Co<sub>3</sub>Ni<sub>2</sub>O<sub>8</sub>(100) slab (C2/m), 13.3 Å film; vdW-DF (remark: doubtful: it includes the strain energy of another functional's geometry); E<sub>surf</sub> 0.89 J m-2
InAlGa2P3As (Pm); evGW0@PBEsol; calculated electronic band gap 1.86 eV
Fe<sub>3</sub>Pd<sub>3</sub>PtNi<sub>2</sub> (Cm); OFR2; net spin moment 1.32 Bohr magnetons per atom
AgS<sub>2</sub> (Cc); DFT (r2SCAN); a 6.386 Å; unit-cell edge length b 11.12 Å; unit cell dimension c 7.863 Å
γ-Fe, Sb substitutional, 1 in 27; DFT (PBEsol) (remark: doubtful); mean density of states in a window of roughly ±0.4 eV centred on E<sub>F</sub> 1.348 states/eV per atom; spin polarization near E<sub>F</sub> 0.55 %; total magnetization of the cell 9.204 μB; largest local magnetic moment (spin contribution) 1.424 μB
SrBiNO<sub>5</sub> (P1), Bi-site Sn, 1 in 4; DFT (PBEsol) (remark: doubtful: it relaxed to a cell whose proportions differ from the given one's by over 8%); total magnetization of the cell 1 μB; largest local magnetic moment (spin contribution) 0.132 μB
Fe<sub>2</sub>SSe (P4mm); r²SCAN-L; mean density of states in a window of roughly ±0.4 eV centred on E<sub>F</sub> 0.688 states/eV per atom
TlTaF<sub>6</sub> (R-3), Tl-site Pb, 1 in 4; AM05; total magnetization of the cell 1 μB; largest local magnetic moment (spin contribution) 0.212 μB
SnGe<sub>9</sub>Si<sub>6</sub> (R3m), neutral Ge vacancy (site 5 of 9), 48-atom cell, from the pure elements; MACE-MPA-0 (machine-learned potential); formation energy E<sub>f</sub> 2.10 eV
L10 CoPt (P4/mmm), As substituting for Co, 1 in 16; DFT (PBEsol) (remark: doubtful); total magnetization of the cell 33.15 μB
Ti<sub>2</sub>Co<sub>3</sub>Ga (P-3m1); PBEsol+DMFT; calculated electronic band gap 0.00 eV
Fe<sub>6</sub>BGe<sub>2</sub> (P-62m), Ge-site Si, 1 in 6; hybrid DFT (HSE06) (remark: doubtful: it includes the strain energy of another functional's geometry); energy of substitution -0.52 eV